Computed values

* Pt1 Sb1 Se1(010) in Pmn2₁, orthorhombic, t_film = 20.7 Å: r2SCAN surface energy per unit area 1.3 J/m2
* Pt4 S1 Se9 V1 in P3m1, trigonal, Te_Se center (site 8 of 9), 1 of 27 replaced: rVV10 (remark: doubtful: the cells may differ in a second way, such as a distortion that only some of them made, so their differences needn't come from the stated change) electronic DOS in a window of about ±0.4 eV centered on the Fermi energy 0.377 states/eV per atom, spin polarization around the Fermi energy 45.14 %, net magnetic moment of the simulation cell (spin only) 4.098 μ_B, maximum site-projected spin moment 1.522 μ_B